Compound & System & Method & Remark & Surface coverage that minimizes the energy per molecule (out of 3.28, 4.1 and 5.47) [molecules/nm²] \\
\hline
bare CoSi2(111), ending in a Si-Co-Si trilayer & ordered monolayer of the amine C12H27N (R-NH2 → RNH2*, R = dodecyl) & optB88-vdW on rev-vdW-DF2 geometries & this kind of calculation missed its lab check; at one density or more, not every molecule is bonded to the surface & 3.28 \\